First-principles data

At the hybrid DFT (HSE06) level, a neutral missing manganese atom (site 1 of 3) in orthorhombic Mn$_5$Co$_6$Ge [Immm] (relative to the pure elements, supercell of 24 atoms) (remark: doubtful: it includes the strain energy of another functional's geometry) shows a formation energy of 0.0 eV.

According to DFT (PBEsol), the (010) surface plane of orthorhombic Mg$_8$Ag$_2$In [Imm2] (slab thickness = 7.1 Å) has a density of states within about 0.2 eV of the Fermi level of 0.361 states/eV per atom.

According to DFT (PBEsol), tetragonal CoNi$_2$Zn [P4/mmm] has a volume of 11 Å³ per atom.

At the DFT (PBEsol) level, the (10-10) surface plane of rhombohedral Sc$_4$Ru$_3$Ga [R-3m] (slab thickness = 5.2 Å) shows a surface energy of 2.0 J/m².

According to WC, the (100) surface of Nb3MoCN2 [Immm] (8.7 Å film) has a work function of 3.2 eV.

At the WC level, a neutral bismuth self-interstitial in trigonal BaPtBiO$_6$ [P312] (supercell size: 27 atoms) shows a density of states within about 0.4 eV of the Fermi level of 0.014 states/eV per atom.

According to hybrid DFT (HSE06), the (101) surface plane of tetragonal CaY$_5$Ru$_4$ [P4/mmm] (slab thickness = 10.0 Å) has a work function of 3.2 eV.

At the r2SCAN+rVV10 level, the (110) surface plane of orthorhombic SnGe$_2$ [Imma] (6.0 Å thick hydrogen-passivated film) shows a computed smallest direct gap of 2.406 eV.